First-principles data

SiTe₂ (space group P2₁/c, no. 14), electron carriers by r²SCAN + SOC (remark: The undoped crystal's own electrons and holes change the coefficient by 10 μV/K or more up to 10¹⁸ per cm³ at 900 K, and the second set's often at heavier doping and lower temperature too. Those values hang on the gap, and on giving electrons and holes the same relaxation time. r2SCAN usually makes a gap too narrow. HSE06 gives these bands a gap of 1.17 eV) -> Seebeck coefficient α for a doping density of 1e+18/cm³ at 600 K -552 uV/K, Seebeck coefficient α for a doping density of 1e+19/cm³ at 600 K -355 uV/K, Seebeck coefficient α for a doping density of 1e+20/cm³ at 600 K -172 uV/K, Seebeck coefficient α for a doping density of 1e+21/cm³ at 600 K -57 uV/K
magnesium molybdenum oxide (MgMoO₄) (space group Cmcm, no. 63), electron carriers by r²SCAN + SOC (remark: The electrons are so heavy that they may hop rather than move in bands, which the calculation assumes) -> Seebeck coefficient α for a doping density of 1e+18/cm³ at 600 K -870 uV/K, Seebeck coefficient α for a doping density of 1e+19/cm³ at 600 K -672 uV/K, Seebeck coefficient α for a doping density of 1e+20/cm³ at 600 K -473 uV/K, Seebeck coefficient α for a doping density of 1e+21/cm³ at 600 K -273 uV/K
CsNa₃P₄O₁₂·4H₂O (space group Imm2, no. 44), electron carriers by HSE06 + SOC -> Seebeck coefficient α for a doping density of 1e+18/cm³ at 600 K -502 uV/K, Seebeck coefficient α for a doping density of 1e+19/cm³ at 600 K -306 uV/K, Seebeck coefficient α for a doping density of 1e+20/cm³ at 600 K -130 uV/K
Rb₃(B₁₂H₁₂)Br (space group R3̄m, no. 166), electron carriers by r²SCAN + SOC -> Seebeck coefficient α for a doping density of 1e+18/cm³ at 600 K -475 uV/K, Seebeck coefficient α for a doping density of 1e+19/cm³ at 600 K -280 uV/K, Seebeck coefficient α for a doping density of 1e+20/cm³ at 600 K -111 uV/K
GaSi₃C₃N (space group Pm, no. 6), electron carriers by r²SCAN + SOC -> Seebeck coefficient α for a doping density of 1e+18/cm³ at 600 K -534 uV/K, Seebeck coefficient α for a doping density of 1e+19/cm³ at 600 K -337 uV/K, Seebeck coefficient α for a doping density of 1e+20/cm³ at 600 K -156 uV/K, Seebeck coefficient α for a doping density of 1e+21/cm³ at 600 K -69 uV/K
RhAs2 (space group P21/c), holes by HSE06 + SOC -> Seebeck coefficient α for a doping density of 1e+18/cm³ at 600 K 615 uV/K, Seebeck coefficient α for a doping density of 1e+19/cm³ at 600 K 445 uV/K, Seebeck coefficient α for a doping density of 1e+20/cm³ at 600 K 254 uV/K, Seebeck coefficient α for a doping density of 1e+21/cm³ at 600 K 85 uV/K
zirconium titanium nickel arsenide (ZrTi₂Ni₄As₄) (space group Pm, no. 6), hole transport by r²SCAN + SOC (remark: The undoped crystal's own electrons and holes change the coefficient by 10 μV/K or more up to 10²¹ per cm³ at 300 K, up to 10²¹ at 600 K and up to 10²¹ at 900 K, and the second set's often at heavier doping and lower temperature too. Those values, of which some even have their sign reversed, hang on the overlap, and on giving electrons and holes the same relaxation time. r2SCAN can close a real gap. HSE06 gives these bands no gap) -> Seebeck coefficient α for a doping density of 1e+18/cm³ at 600 K -2 uV/K, Seebeck coefficient α for a doping density of 1e+19/cm³ at 600 K -2 uV/K, Seebeck coefficient α for a doping density of 1e+20/cm³ at 600 K 2 uV/K, Seebeck coefficient α for a doping density of 1e+21/cm³ at 600 K 24 uV/K
copper gallium aluminum sulfide (Cu₂GaAlS₄) (space group I4̄2m, no. 121), hole transport by r²SCAN + SOC -> Seebeck coefficient α for a doping density of 1e+18/cm³ at 600 K 684 uV/K, Seebeck coefficient α for a doping density of 1e+19/cm³ at 600 K 487 uV/K, Seebeck coefficient α for a doping density of 1e+20/cm³ at 600 K 295 uV/K, Seebeck coefficient α for a doping density of 1e+21/cm³ at 600 K 141 uV/K
ordered Hg₀.₂Cd₀.₈Se (space group R3m, no. 160), hole transport by HSE06 + SOC -> Seebeck coefficient α for a doping density of 1e+18/cm³ at 600 K 539 uV/K, Seebeck coefficient α for a doping density of 1e+19/cm³ at 600 K 344 uV/K, Seebeck coefficient α for a doping density of 1e+20/cm³ at 600 K 170 uV/K, Seebeck coefficient α for a doping density of 1e+21/cm³ at 600 K 71 uV/K
Sn3S4 (space group R-3m), holes by r²SCAN + SOC (remark: The undoped crystal's own electrons and holes change the coefficient by 10 μV/K or more up to 10²¹ per cm³ at 300 K, up to 10²¹ at 600 K and up to 10²¹ at 900 K, and the second set's often at heavier doping and lower temperature too. Those values hang on the overlap, and on giving electrons and holes the same relaxation time. r2SCAN can close a real gap. HSE06 gives these bands no gap) -> Seebeck coefficient α for a doping density of 1e+18/cm³ at 600 K 10 uV/K, Seebeck coefficient α for a doping density of 1e+19/cm³ at 600 K 10 uV/K, Seebeck coefficient α for a doping density of 1e+20/cm³ at 600 K 11 uV/K, Seebeck coefficient α for a doping density of 1e+21/cm³ at 600 K 14 uV/K
SrAg2SnSe4 (space group I222), electrons by HSE06 + SOC -> Seebeck coefficient α for a doping density of 1e+18/cm³ at 600 K -413 uV/K, Seebeck coefficient α for a doping density of 1e+19/cm³ at 600 K -224 uV/K, Seebeck coefficient α for a doping density of 1e+20/cm³ at 600 K -85 uV/K
Te₂SO₇ (space group Pmn2₁, no. 31), hole transport by r²SCAN + SOC -> Seebeck coefficient α for a doping density of 1e+18/cm³ at 600 K 697 uV/K, Seebeck coefficient α for a doping density of 1e+19/cm³ at 600 K 499 uV/K, Seebeck coefficient α for a doping density of 1e+20/cm³ at 600 K 302 uV/K, Seebeck coefficient α for a doping density of 1e+21/cm³ at 600 K 115 uV/K
copper titanium sulfide (Cu₄TiS₄) (space group I4̄2m, no. 121), electron carriers by r²SCAN + SOC -> Seebeck coefficient α for a doping density of 1e+18/cm³ at 600 K -713 uV/K, Seebeck coefficient α for a doping density of 1e+19/cm³ at 600 K -515 uV/K, Seebeck coefficient α for a doping density of 1e+20/cm³ at 600 K -318 uV/K, Seebeck coefficient α for a doping density of 1e+21/cm³ at 600 K -141 uV/K
lanthanum rhenium oxide (La₂ReO₅) (space group I4/m, no. 87), hole transport by HSE06 + SOC -> Seebeck coefficient α for a doping density of 1e+18/cm³ at 600 K 778 uV/K, Seebeck coefficient α for a doping density of 1e+19/cm³ at 600 K 580 uV/K, Seebeck coefficient α for a doping density of 1e+20/cm³ at 600 K 380 uV/K, Seebeck coefficient α for a doping density of 1e+21/cm³ at 600 K 175 uV/K
Zn(HSO₄)₂ (space group P2₁/c, no. 14), electron carriers by HSE06 + SOC -> Seebeck coefficient α for a doping density of 1e+18/cm³ at 600 K -505 uV/K, Seebeck coefficient α for a doping density of 1e+19/cm³ at 600 K -309 uV/K, Seebeck coefficient α for a doping density of 1e+20/cm³ at 600 K -132 uV/K
mercury phosphide (HgP₂) (space group P6₃/mmc, no. 194), electron carriers by r²SCAN + SOC (remark: The undoped crystal's own electrons and holes change the coefficient by 10 μV/K or more up to 10¹⁹ per cm³ at 600 K and up to 10¹⁹ at 900 K, and the second set's often at heavier doping and lower temperature too. Those values hang on the gap, and on giving electrons and holes the same relaxation time. r2SCAN usually makes a gap too narrow. HSE06 gives these bands a gap of 0.27 eV) -> Seebeck coefficient α for a doping density of 1e+18/cm³ at 600 K -268 uV/K, Seebeck coefficient α for a doping density of 1e+19/cm³ at 600 K -401 uV/K, Seebeck coefficient α for a doping density of 1e+20/cm³ at 600 K -226 uV/K, Seebeck coefficient α for a doping density of 1e+21/cm³ at 600 K -79 uV/K
ReNCl₄ (space group I4, no. 79), hole transport by r²SCAN + SOC (remark: The undoped crystal's own electrons and holes change the coefficient by 10 μV/K or more up to 10¹⁹ per cm³ at 900 K, and the second set's often at heavier doping and lower temperature too. Those values hang on the gap, and on giving electrons and holes the same relaxation time. r2SCAN usually makes a gap too narrow. HSE06 gives these bands a gap of 1.87 eV) -> Seebeck coefficient α for a doping density of 1e+18/cm³ at 600 K 821 uV/K, Seebeck coefficient α for a doping density of 1e+19/cm³ at 600 K 623 uV/K, Seebeck coefficient α for a doping density of 1e+20/cm³ at 600 K 425 uV/K, Seebeck coefficient α for a doping density of 1e+21/cm³ at 600 K 233 uV/K
K₂GeAs₂ (space group Ibam, no. 72), hole transport by r²SCAN + SOC (remark: The undoped crystal's own electrons and holes change the coefficient by 10 μV/K or more up to 10¹⁸ per cm³ at 900 K, and the second set's often at heavier doping and lower temperature too. Those values hang on the gap, and on giving electrons and holes the same relaxation time. r2SCAN usually makes a gap too narrow. HSE06 gives these bands a gap of 1.58 eV) -> Seebeck coefficient α for a doping density of 1e+18/cm³ at 600 K 673 uV/K, Seebeck coefficient α for a doping density of 1e+19/cm³ at 600 K 475 uV/K, Seebeck coefficient α for a doping density of 1e+20/cm³ at 600 K 281 uV/K, Seebeck coefficient α for a doping density of 1e+21/cm³ at 600 K 108 uV/K
K₂ZnCr₄O₁₄·2H₂O (space group P1̄, no. 2), electron carriers by HSE06 + SOC (remark: The electrons are so heavy that they may hop rather than move in bands, which the calculation assumes) -> Seebeck coefficient α for a doping density of 1e+18/cm³ at 600 K -776 uV/K, Seebeck coefficient α for a doping density of 1e+19/cm³ at 600 K -578 uV/K, Seebeck coefficient α for a doping density of 1e+20/cm³ at 600 K -379 uV/K, Seebeck coefficient α for a doping density of 1e+21/cm³ at 600 K -184 uV/K
huanzalaite (MgWO₄), hole transport by r²SCAN + SOC -> Seebeck coefficient α for a doping density of 1e+18/cm³ at 600 K 837 uV/K, Seebeck coefficient α for a doping density of 1e+19/cm³ at 600 K 639 uV/K, Seebeck coefficient α for a doping density of 1e+20/cm³ at 600 K 440 uV/K, Seebeck coefficient α for a doping density of 1e+21/cm³ at 600 K 245 uV/K
silver cadmium iodide (Ag₂CdI₄) (space group I4̄2m, no. 121), hole transport by HSE06 + SOC -> Seebeck coefficient α for a doping density of 1e+18/cm³ at 600 K 623 uV/K, Seebeck coefficient α for a doping density of 1e+19/cm³ at 600 K 426 uV/K, Seebeck coefficient α for a doping density of 1e+20/cm³ at 600 K 238 uV/K, Seebeck coefficient α for a doping density of 1e+21/cm³ at 600 K 89 uV/K
Rb3As (space group P63/mmc), electrons by HSE06 + SOC -> Seebeck coefficient α for a doping density of 1e+18/cm³ at 600 K -259 uV/K, Seebeck coefficient α for a doping density of 1e+19/cm³ at 600 K -166 uV/K, Seebeck coefficient α for a doping density of 1e+20/cm³ at 600 K -57 uV/K
barium strontium gold antimonide (BaSrAuSb) (space group F4̄3m, no. 216), electron carriers by r²SCAN + SOC (remark: The undoped crystal's own electrons and holes change the coefficient by 10 μV/K or more up to 10¹⁹ per cm³ at 900 K, and the second set's often at heavier doping and lower temperature too. Those values hang on the gap, and on giving electrons and holes the same relaxation time. r2SCAN usually makes a gap too narrow. HSE06 gives these bands a gap of 0.85 eV) -> Seebeck coefficient α for a doping density of 1e+18/cm³ at 600 K -606 uV/K, Seebeck coefficient α for a doping density of 1e+19/cm³ at 600 K -412 uV/K, Seebeck coefficient α for a doping density of 1e+20/cm³ at 600 K -227 uV/K, Seebeck coefficient α for a doping density of 1e+21/cm³ at 600 K -96 uV/K
ZrI2 (space group Pmn21), holes by HSE06 + SOC -> Seebeck coefficient α for a doping density of 1e+18/cm³ at 600 K 434 uV/K, Seebeck coefficient α for a doping density of 1e+19/cm³ at 600 K 445 uV/K, Seebeck coefficient α for a doping density of 1e+20/cm³ at 600 K 260 uV/K, Seebeck coefficient α for a doping density of 1e+21/cm³ at 600 K 117 uV/K